According to r2SCAN+rVV10, the reaction [C2H6N]* + WCl5 → Cl* + [C2H6N]WCl4* at a full inhibitor layer of bis(dimethylamino)dimethylsilane (bound by SiMe2(NMe2)2 → SiC4H12N* + C2H6N*; 1.1 per nm²) on TiN (100), bare (1.78 nm² supercell) (remark: not checked against measurements; in the adsorbed product the ligand only bridges to the surface; its electronic state is in doubt; other bonds change too) has a ΔEr for forming the adsorbed products from the non-interacting reactants of -4.75 eV.
At the transition-state theory on optB88-vdW//r2SCAN+rVV10 level, (2,4-dimethylpentadienyl)(ethylcyclopentadienyl)ruthenium adsorbed on a full inhibitor layer of ethanol (bound by EtOH → C2H5O* + ½ H2; 5.7 per nm²), less one molecule per cell, on pristine Ru(0001) (1.57 nm² supercell) (remark: not checked against measurements; with estimated vibrations) shows a log10(k_des/s⁻¹) for molecular desorption at 150 °C of 10.9 and a log10(k_des/s⁻¹) for molecular desorption at 250 °C of 12.5.
According to r2SCAN+rVV10, the reaction O-H* + HfCp(OMe)3 → O-Hf(OMe)3* + CpH (HfCp(OMe)3 = (cyclopentadienyl)trimethoxohafnium) at a full inhibitor layer of (dimethylamino)trimethylsilane (bound by SiMe3(NMe2) + H* → SiC3H9* + C2H7N; 2.5 per nm²), less one molecule per cell, on amorphous HfO2 with 6.7 OH/nm² (1.19 nm² supercell) (remark: one patch of a glass that a learned potential made) has a TS bond length of the reacting H–C pair of 1.37 Å, a TS bond length of the reacting Hf–O pair of 2.04 Å, a TS bond length of the reacting O–H pair of 1.27 Å, a d(Hf–C)_TS, shortest of 5 reacting pairs of 2.84 Å and a longest of the 5 reacting Hf–C distances at the transition state of 3.91 Å.
At the r2SCAN+rVV10 level, AlCl3 adsorbed on a full inhibitor layer of aniline (bound by aniline → C6H6N* + ½ H2; 2.7 per nm²) on pristine W(110) (1.48 nm² supercell) shows a minimum Al(molecule)–N(inhibitor) distance of 1.93 Å, a z-position of the precursor Al relative to the top heavy atom of the undisturbed layer of -0.5 Å and a q_Bader of the adsorbed molecule of -0.02 e.
At the transition-state theory on r2SCAN+rVV10 level, H2 adsorbed on a full inhibitor layer of 1,3-dimethylimidazol-2-ylidene (bound by IMe → C5H7N2* + ½ H2; 3.4 per nm²) on bare Cu(111) (1.48 nm² cell, gas at 10 Pa) (remark: this method missed its lab check on layers' densities and losses) shows a base-10 logarithm of the equilibrium fractional coverage of the intact adsorbate at 250 °C, without reactions of -7.4.
According to transition-state theory on ωB97M-V//r2SCAN+rVV10, H2 adsorbed on methylated amorphous SiO2 (a model of SiOCH), with 2.8 Si-CH3 and 1.4 OH per nm², carrying the product of O-H* + Mo(C6H6)2 → O-Mo(C6H6)(C6H6·H)* (1.45 nm² supercell) (remark: not checked against measurements; one patch of a glass that a learned potential made; the slab may have a lower form) has a log10(k_des/s⁻¹) for molecular desorption at 150 °C of 12.7, a log10(k_des/s⁻¹) for molecular desorption at 250 °C of 12.7, a log10(k_des/s⁻¹) for molecular desorption at 350 °C of 12.6 and a log10(k_des/s⁻¹) for molecular desorption at 450 °C of 12.6.